First-principles data

- AuSn2Bi [P4/mmm]: r²SCAN mean density of states in a window of roughly ±0.2 eV centred on EF 0.460 states/eV per atom, Fermi velocity averaged over the Fermi surface 10.43 10⁵ m/s, total energy with respect to the P21/m structure 65.89 meV per atom
- Br4 Cl2 Rh1 Tl2 [C2/m]: r²SCAN volumetric mass density 5.971 g/cm3, mean distance to the closest neighbouring atom 2.566 Å, length of lattice vector a 11.76 Å, b lattice parameter 7.210 Å, lattice constant c 7.417 Å, cell angle beta (conventional cell) 127.1 °
- Cr1 N4 Nb1 Ti2 [Cm], parallel spins: HSE06 calculated bandgap 0.00 eV
- Fe3 Hf1 Sb2 Ti1 [R3m]: r²SCAN absorption edge at α = 10 μm⁻¹ 1.194 eV, reflectivity at 589 nm 51.98 %, optical constant n at 589 nm 4.721, optical constant n at 193 nm 2.056, k at 193 nm 2.204
- As1 Ba2 Bi2 Ca2 P1 Zn2 [Cm], under 1.5 GPa: HSE06 calculated bandgap 0.72 eV
- As1 Cs1 Na2 [R3m]: HSE12s calculated bandgap 0.44 eV
- La1 Mg2 Ni9 [R-3m]: PBEsol mean density of states in a window of roughly ±0.4 eV centred on EF 1.104 states/eV per atom
- Nb5Mo [Cmmm], at 16 GPa: SevenNet-0 (machine-learned potential) volume 16.6 A^3/atom
- Cr3 Cu1 Pt4 [P4/mmm]: PBEsol (remark: not the ground state) minimum optical phonon frequency ω_min at the Γ point (imaginary modes negative) 57.52 cm^-1
- Li2MgBr4 [Cmmm]: r²SCAN formation energy from the elements -1.85 eV/atom
- YSc4InN6 [P2/m]: r²SCAN mean In-site bond distance (CN = 6) 2.361 Å
- ordered SnS1.2Te0.8 [P3m1]: rev-vdW-DF2 volume 26.2 A^3/atom
- C10H6O6 [C2/c], under 0.5 GPa: r2SCAN+D3(BJ) (remark: without LO-TO splitting) highest optical phonon frequency at Γ 3305 cm^-1
- Lu1 O8 Sc1 Ta2 [P2]: r²SCAN formation energy from the elements -3.52 eV/atom
- Cr1 Fe3 S4 [P-43m]: MACE-MPA-0 (machine-learned potential) bulk modulus 43 GPa
- Au4 Ca1 In2 [I4/mmm]: PET-OMAD-S (machine-learned potential) (remark: without LO-TO splitting) highest optical phonon frequency at Γ 219 cm^-1
- O4 Pb2 Sn1 [Pmc2_1]: r²SCAN formation energy from the elements -1.23 eV/atom
- C2 Fe1 P2 Ru3 Sc2 [Cm], -1.6% (100) biaxial strain: r²SCAN length of lattice vector a 11.16 Å, b lattice parameter 3.511 Å, lattice constant c 6.659 Å, volumetric mass density 6.809 g/cm3, mean distance to the closest neighbouring atom 2.030 Å, shortest Sc–neighbor distance in the first coordination shell 2.419 Å
- Ni3 Sn1 [P6_3/mmc], under 4 GPa: r²SCAN mean density of states in a window of roughly ±0.2 eV centred on EF 0.549 states/eV per atom
- Pt2 S8 Sn1 V1 [P3m1]: HSE06+D3(BJ) (remark: doubtful: it includes the strain energy of another functional's geometry) formation energy from the elements -0.64 eV/atom
- tetragonal SrSnO3 [I4/mcm], at 1.5 GPa: r²SCAN absorption edge at α = 10 μm⁻¹ 4.240 eV, reflectivity at 589 nm 11.24 %, optical constant n at 589 nm 2.009, k at 589 nm 0.000, optical constant n at 193 nm 2.291, k at 193 nm 0.322
- Al3 Ir1 Ti2 [Cmmm]: LDA (remark: doubtful: it includes the strain energy of another functional's geometry) formation energy from the elements -0.62 eV/atom
- Nb1 O6 Pb2 Ta1 [P4/mmm], under 12 GPa: WC mean density of states in a window of roughly ±0.2 eV centred on EF 0.383 states/eV per atom
- O7 Si2 Y2 [Fd-3m]: mTASK electron band mass 1.41 m_e
- C26H8Br2F14N2O4 [P-1]: r2SCAN+D3(BJ) (remark: doubtful: two programs disagree under rVV10) b lattice parameter 11.05 Å, lattice constant c 11.38 Å
- Au5 Mo1 [P-62m], +2% (0001) biaxial strain: MACE-MPA-0 (machine-learned potential) volume 17.9 A^3/atom
- Mn1 P2 Se2 [P-3m1]: vdW-DF-cx formation energy from the elements 0.11 eV/atom
- Ag2 La1 Lu1 O6 [R32]: r²SCAN volume 12.9 A^3/atom
- Ta4V6SnSi [P-3m1]: PBEsol calculated bandgap 0.00 eV
- SrTlO6Br [P312]: optB88-vdW calculated minimum direct band gap 0.431 eV
- Ag3 Ir1 Ni1 Ru2 [Cm]: HSE12 mean density of states in a window of roughly ±0.2 eV centred on EF 0.374 states/eV per atom, spin polarization around the Fermi energy -8.04 %, highest spin moment of any atom 2.067 μB
- AlB2-type HfB2 [P6/mmm]: r2SCAN-L calculated bandgap 0.00 eV [experiment: band gap = 0 eV (a metal, no gap)]